LAK gives a neutral H interstitial in RuPdSi4 (space group R-3m) (24-atom cell) a density of states within about 0.4 eV of the Fermi level of 0.246 states/eV per atom.